Calculated properties

With DFT (r2SCAN), we obtain for a Ga atom (bonded to 4 O; 3.96 Å from the defect) at interstitial H (charge -1; as a hydroxyl; nearest metals Zn at 2.5 Å, Ga at 2.8 Å, In at 2.9 Å, Zn at 3.0 Å and Ga at 3.1 Å) in a-InGaZnO4 cooled at a rate of 270 × 10¹² K/s (remark: such values missed their lab check; a learned potential made the glass; metals trap two of the electrons, and in HSE06 such forms are almost never as stable as charge +1; includes a lasting rearrangement of the glass) a quadrupole coupling C_Q of ⁷¹Ga of -21.8 MHz and a field-gradient asymmetry η of 0.77.